Simulation summary

Within transition-state theory on r²SCAN+rVV10, the reaction O-H* + MoCp2H2 → O-MoH2(C5H5)* + CpH (MoCp2H2 = bis(cyclopentadienyl)dihydridomolybdenum) at a full inhibitor layer of acetylacetone (enol) (bound by Hacac + OH* → C5H7O2* + H2O; 3.6 per nm²), less one molecule per cell, on amorphous Al2O3 with 7.2 OH per nm² (1.11 nm² cell, gas at 10 Pa) (remark: not checked against measurements; an unconfirmed saddle; one patch of a glass that a learned potential made; the slab has a lower form; with estimated vibrations) is found to have an Arrhenius activation energy of the surface reaction starting from the adsorbed state at 250 °C of 2.43 eV, a log₁₀ of the Arrhenius prefactor for the surface reaction starting from the adsorbed state, in s⁻¹, at 250 °C of 12.3, a log10 of the surface reaction rate constant relative to the adsorbed state, k in s⁻¹, T = 250 °C of -11.1 and a log10 γ (γ = reaction probability per collision) at 250 °C of -23.5.
Within transition-state theory on optB88-vdW//r²SCAN+rVV10, the reaction O-H* + Hf(MeCp)2Me(OMe) → O-Hf(MeCp)2Me* + MeOH (Hf(MeCp)2Me(OMe) = methoxo(methyl)bis(methylcyclopentadienyl)hafnium) at a full inhibitor layer of (dimethylamino)trimethylsilane (bound by SiMe3(NMe2) + H* → SiC3H9* + C2H7N; 2.8 per nm²), less one molecule per cell, on amorphous SiO2 with 4.1 OH/nm² (1.45 nm² surface unit cell, gas-phase pressure of 10 Pa) (remark: not checked against measurements; an unconfirmed saddle; one patch of a glass that a learned potential made; the slab has a lower form; with estimated vibrations) is found to have an Arrhenius activation energy of the surface reaction starting from the adsorbed state at 250 °C of 0.75 eV, a log10 of the surface reaction rate constant relative to the adsorbed state, k in s⁻¹, T = 250 °C of 3.6, a log10 kr (reverse reaction, kr in s⁻¹) at 250 °C of 12.0 and a log10 γ (γ = reaction probability per collision) at 250 °C of -4.9.
Within transition-state theory on optB88-vdW//r²SCAN+rVV10, the reaction [C4H10O3P]H* + Mo(NtBu)2(NMe2)2 → [C4H10O3P]Mo(NtBu)2(NMe2)* + HNMe2 (Mo(NtBu)2(NMe2)2 = bis(tert-butylimido)bis(dimethylamido)molybdenum) at a full inhibitor layer of butylphosphonic acid (bound by BuPO3H2 → PC4H10O3* + ½ H2; 5.4 per nm²), less one molecule per cell, on bare W(110) (1.48 nm² cell, gas at 10 Pa) (remark: not checked against measurements; from a constrained structure, not a true saddle; other bonds change too; the reference layer relaxed to a lower form; the top may be a constrained point on the way into the layer; with estimated vibrations) is found to have an Arrhenius activation energy of the surface reaction starting from the adsorbed state at 250 °C of 0.64 eV, a log10 of the surface reaction rate constant relative to the adsorbed state, k in s⁻¹, T = 250 °C of 3.1 and a log10 γ (γ = reaction probability per collision) at 250 °C of -8.7.
Within transition-state theory on r²SCAN+rVV10, the reaction SiMe3Cl → SiMe3* + Cl* (SiMe3Cl = chlorotrimethylsilane) on bare (111) face of copper (0.88 nm² surface unit cell, gas-phase pressure of 10 Pa) (remark: this method missed its lab check on sticking probabilities) is found to have an Arrhenius activation energy of the surface reaction starting from the adsorbed state at 250 °C of 0.95 eV, a log₁₀ of the Arrhenius prefactor for the surface reaction starting from the adsorbed state, in s⁻¹, at 250 °C of 12.1, a log10 of the surface reaction rate constant relative to the adsorbed state, k in s⁻¹, T = 250 °C of 2.9, a log10 kr (reverse reaction, kr in s⁻¹) at 250 °C of -0.9 and a log₁₀ of the forward reaction rate per surface site (s⁻¹) at 250 °C, back reaction ignored of -3.7.
The reaction N-H* + Hf(OiPr)4 → N-Hf(OiPr)3* + iPrOH (Hf(OiPr)4 = tetraisopropoxohafnium) at a full inhibitor layer of acetylacetone (enol) (bound by Hacac + NH2* → C5H7O2* + NH3; 3.4 per nm²) on amorphous Si3N4 with 4.3 NH2 and 4.3 NH per nm² (1.16 nm² cell, gas at 10 Pa) was studied in transition-state theory on HSE06-D3(BJ)//r²SCAN+rVV10 (remark: not checked against measurements; crowded by its periodic images; from a constrained structure, not a true saddle; its edge-sharing tetrahedra may be unusually reactive; one patch of a glass that a learned potential made; the slab has a lower form; with estimated vibrations), where its Arrhenius activation energy of the surface reaction starting from the adsorbed state at 250 °C equals 5.76 eV and its log10 of the surface reaction rate constant relative to the adsorbed state, k in s⁻¹, T = 250 °C equals -42.4.
The reaction O-H* + MoCl5 → O-MoCl4* + HCl at a full inhibitor layer of aniline (bound by aniline + OH* → C6H6N* + H2O; 4.2 per nm²), less one molecule per cell, on amorphous HfO2 with 6.7 OH/nm² (1.19 nm² surface unit cell, gas-phase pressure of 10 Pa) was studied in transition-state theory on rev-vdW-DF2//r²SCAN+rVV10 (remark: not checked against measurements; one patch of a glass that a learned potential made; with estimated vibrations), where its Arrhenius activation energy of the surface reaction starting from the adsorbed state at 400 °C equals 0.77 eV, its log10 of the surface reaction rate constant relative to the adsorbed state, k in s⁻¹, T = 400 °C equals 7.8 and its log10 γ (γ = reaction probability per collision) at 400 °C equals -3.1.
The reaction O-H* + Hf(NMe2)4 → O-Hf(NMe2)3* + HNMe2 (Hf(NMe2)4 = tetrakis(dimethylamido)hafnium) at a full inhibitor layer of aniline (bound by aniline + OH* → C6H6N* + H2O; 2.3 per nm²) on hydroxylated monoclinic ZrO2(-111), with 4.5 bridging OH per nm² (1.33 nm² cell, gas at 10 Pa) was studied in transition-state theory on ωB97M-V//r²SCAN+rVV10 (remark: not checked against measurements; from a constrained structure, not a true saddle; the top may be a constrained point on the way into the layer; with estimated vibrations), where its Arrhenius activation energy of the surface reaction starting from the adsorbed state at 250 °C equals 0.54 eV, its log10 of the surface reaction rate constant relative to the adsorbed state, k in s⁻¹, T = 250 °C equals 6.8, its log10 kr (reverse reaction, kr in s⁻¹) at 250 °C equals 6.6 and its log10 γ (γ = reaction probability per collision) at 250 °C equals -2.9.
The reaction toluidine → C7H8N* + H* (by C-H scission, on the surface's metal atoms; toluidine = p-toluidine) on bare TiN(100) (1.16 nm² cell, gas at 10 Pa) was studied in transition-state theory on rev-vdW-DF2//r²SCAN+rVV10 (remark: this method missed its lab check on sticking probabilities), where its Arrhenius activation energy of the surface reaction starting from the adsorbed state at 250 °C equals 1.48 eV, its log10 of the surface reaction rate constant relative to the adsorbed state, k in s⁻¹, T = 250 °C equals -1.0, its log10 kr (reverse reaction, kr in s⁻¹) at 250 °C equals 7.8 and its log10 γ (γ = reaction probability per collision) at 250 °C equals -7.8.
Within transition-state theory on rev-vdW-DF2//r²SCAN+rVV10, the reaction Ru(tmm)(CO)3 → C7H5O3Ru* + H* (by C-H scission; Ru(tmm)(CO)3 = tricarbonyl(trimethylenemethane)ruthenium) at a full inhibitor layer of 1,3-dimethylimidazol-2-ylidene (bound by IMe → C5H7N2* + ½ H2; 3.8 per nm²), less one molecule per cell, on bare (0001) face of ruthenium (1.57 nm² surface unit cell, gas-phase pressure of 10 Pa) (remark: not checked against measurements; from a constrained structure, not a true saddle; the top may be a constrained point on the way into the layer; with estimated vibrations) is found to have an Arrhenius activation energy of the surface reaction starting from the adsorbed state at 250 °C of 0.93 eV, a log10 of the surface reaction rate constant relative to the adsorbed state, k in s⁻¹, T = 250 °C of 3.5, a log10 kr (reverse reaction, kr in s⁻¹) at 250 °C of 2.9 and a log10 γ (γ = reaction probability per collision) at 250 °C of -8.4.
Within transition-state theory on rev-vdW-DF2//r²SCAN+rVV10, the reaction MoO2(acac)2 → MoO(acac)2* + O* (MoO2(acac)2 = bis(acetylacetonato)dioxomolybdenum) at a full inhibitor layer of aniline (bound by aniline → C6H6N* + ½ H2; 2.6 per nm²) on bare Mo(110) (1.54 nm² cell, gas at 10 Pa) (remark: not checked against measurements; from a constrained structure, not a true saddle; with estimated vibrations) is found to have an Arrhenius activation energy of the surface reaction starting from the adsorbed state at 250 °C of 0.92 eV, a log10 of the surface reaction rate constant relative to the adsorbed state, k in s⁻¹, T = 250 °C of 0.6, a log10 kr (reverse reaction, kr in s⁻¹) at 250 °C of -1.1 and a log₁₀ of the forward reaction rate per surface site (s⁻¹) at 250 °C, back reaction ignored of -5.1.